Simulation summary

With r2SCAN meta-GGA, we obtain for cubic Ta4Mn2N in Fd-3m a calculated bandgap of 0.00 eV.

With r2SCAN meta-GGA, we obtain for triclinic RbPt(SO4)2 in P-1 an effective hole mass along a direction 9° from the a axis of 2.1 m_e and a hole effective mass mh* at 15° from the b* axis of 8.1 m_e.